Crystal	Symmetry	Case	Theory	Remark	Result
Cd2ZnWO6	P21/c	+4.5% shear strain between [001] and [010]	optB88-vdW	-	theoretical VBM–CBM gap 2.45 eV
NaAu3ZrTe4	P-42m	-1.2% biaxial strain in the (100) plane	PET-MAD-S 1.6 (machine-learned potential)	-	cell volume per atom 30.6 Å3/atom
KO3Br	P21/m	-	DFT-PBEsol	-	mean Br-site bond distance (CN = 3) 1.676 Å
NdScOS2	No. 129	-	MACE-MPA-0 (machine-learned potential)	-	cell volume per atom 19.9 Å3/atom
YbI2	Pnma	on the lattice of EuI2	DD-r2SCANH	4f levels left out	theoretical minimum direct band gap 5.295 eV
H2Cd2O3	No. 164	-	rev-vdW-DF2	-	bulk modulus K 55 GPa
MnPtCoAl	No. 216	-	hybrid DFT (HSE06)	-	cell volume per atom 13.6 Å3/atom
Ti6AlInN2	No. 123	-	DFT (r2SCAN)	-	cell volume per atom 14.3 Å3/atom